DFT results

Q: What does DFT (PBEsol) give for a (11-20) slab of ScInAl intermetallic (slab thickness of about 14 Å)?
A: The density of states within about 0.2 eV of the Fermi energy is 0.515 states/eV per atom.